First-principles data

crystal  space group  functional  result
Mg2ZnSnF8  Cmmm  r²SCAN  magnitude of the Zn quadrupole coupling constant 6.73 MHz; highest ν_NQR(Zn) 1.82 MHz; principal component of the electric field gradient at the tin site 4.60 ×10²¹ V/m²; EFG asymmetry parameter η at the Sn site 0.20
ThV2O6  C2/m  r2SCAN+U  magnitude of the V quadrupole coupling constant 3.94 MHz; highest ν_NQR(V) 0.836 MHz
MgCo4Ge6  I-42m  r²SCAN  magnitude of the Co quadrupole coupling constant 33.4 MHz; highest ν_NQR(Co) 7.00 MHz
CsBiBrF3  C2/m  r²SCAN  magnitude of the Bi quadrupole coupling constant 406 MHz; highest ν_NQR(Bi) 63.1 MHz; principal component of the electric field gradient at the bromine site 8.02 ×10²¹ V/m²; EFG asymmetry parameter η at the Br site 0.14; magnitude of the Br quadrupole coupling constant 59.8 MHz; highest ν_NQR(Br) 30.0 MHz
Ba2LaAg3O6  P4/mmm  r²SCAN  magnitude of the La quadrupole coupling constant 9.37 MHz; highest ν_NQR(La) 2.01 MHz
C15H18ClNO2  P-1  r2SCAN+rVV10  magnitude of the Cl quadrupole coupling constant 67.8 MHz; highest ν_NQR(Cl) 34.0 MHz
Ag6TaNbTe8  P-4m2  r2SCAN+rVV10  magnitude of the Nb quadrupole coupling constant 0.391 MHz; highest ν_NQR(Nb) 0.065 MHz
Ba2Ga3Bi2  C2/m  r2SCAN+rVV10  magnitude of the Bi quadrupole coupling constant 552 MHz; highest ν_NQR(Bi) 89.4 MHz